First-principles data

We ran HSE06 on a C-vacancy complex in Ge-I (at the measured lattice, charge -3, spin 1/2, about Cs symmetry, nucleus: Ge with 4 Ge at 2.45 to 2.49 Å, 3.54 Å from the atom with the most spin, mean of 2 alike) (remark: the isotropic part lacks core polarization) and found that its germanium-73 hyperfine tensor eigenvalue closest to zero is -12.8 MHz, its ⁷³Ge A-tensor principal component (second largest in magnitude) is -13.1 MHz and its ⁷³Ge principal hyperfine coupling constant (largest in magnitude) is -21.4 MHz. We ran HSE06 on interstitial Mn in zinc blende Si0.5Ge0.5 (an ordered alloy, charge 0, spin 3/2, about C3v symmetry, nucleus: Ge with 4 Si at 2.40 to 2.48 Å and 1 Mn at 2.77 Å, 2.77 Å from the atom with the most spin, mean of 3 alike) (remark: the ground state is unsure; the isotropic part lacks core polarization) and found that its germanium-73 hyperfine tensor eigenvalue closest to zero is -2.17 MHz, its ⁷³Ge A-tensor principal component (second largest in magnitude) is -2.73 MHz and its ⁷³Ge principal hyperfine coupling constant (largest in magnitude) is -4.35 MHz. When the complex formed by a Ge substitutional on Al and a Hf substitutional on Al in α-Al2O3 (R-3c) (charge +1, spin 1/2, about C3 symmetry, nucleus: Ge with 3 O at 1.83 Å, part of the defect and with the most spin) is calculated with HSE06 (remark: this charge is never the stable one; the isotropic part lacks core polarization), the germanium-73 hyperfine tensor eigenvalue closest to zero is -1083 MHz, the ⁷³Ge A-tensor principal component (second largest in magnitude) is -1083 MHz and the ⁷³Ge principal hyperfine coupling constant (largest in magnitude) is -1122 MHz.